Computed values

Crystal & Symmetry & Case & Theory & Shortest interatomic distance to P at the core in charge state +1 [angstrom] & Loewdin partial charge of the phosphorus atom at the dislocation core, for overall defect charge +1 [e] & Lowest-energy site to core center distance (q = +1) [angstrom] & Voronoi excess volume, before segregation, of its most favourable core site at charge +1 [%] \\
\hline
carborundum & F-43m & substitutional P on the Si site at the Si-core 90° Shockley partial, Burgers vector 1/6⟨112⟩, line along ⟨110⟩, glide plane (111), core structure: glide set, with the double-period reconstruction, one defect per 12.3 Å of line & r²SCAN & 1.80 & 0.91 & 2.3 & 13.9 \\